First-principles data

| formula | space group | functional | bulk modulus [GPa] |
|---|---|---|---|
| Pb6SeTe5 | P-3m1 | MACE-MPA-0 (machine-learned potential) | 39 |
| Sc5YN6 | P2/m | PET-MAD-S 1.6+D3(BJ) (machine-learned potential) | 190 |
| L12 Ag3Au | Pm-3m | PET-OMAD-S (machine-learned potential) | 123 |
| SnMg4Si3N8 | P3m1 | PBE | 137 |
| CrTi3CN3 | Cm | PET-OMat-S (machine-learned potential) | 255 |
| Pb3InPd12 | Im-3m | MACE-MPA-0 (machine-learned potential) | 133 |
| NbTaAsP | Imm2 | PBEsol | 197 |
| Zn2Mg2CoO5 | Imm2 | MACE-MPA-0 (machine-learned potential) | 156 |
| GeSiN2S | Cm | MACE-MPA-0 (machine-learned potential) | 85 |
| Si8GeCSn6 | Cm | PET-MAD-S 1.6 (machine-learned potential) | 68 |
| Sc2InAlO6 | Cm | MACE-MPA-0 (machine-learned potential) | 81 |
| In3AlP4 | P-43m | SevenNet-0 (machine-learned potential) | 61 |
| W4InAlAg2O16 | P2 | PET-MAD-S 1.6+D3(BJ) (machine-learned potential) | 111 |
| zinc-blende SiGe | - | r²SCAN | 85 |
| Si3Ge | P-4m2 | PET-OMat-S (machine-learned potential) | 80 |
| Cs2Ge2ICl2Br3 | P1 | PET-OMat-S+D3(BJ) (machine-learned potential) | 13 |